Simulation summary

SCAN gives W4Al3 (space group I4/mmm, No. 139) a density of states within about 0.2 eV of the Fermi level of 0.460 states/eV per atom.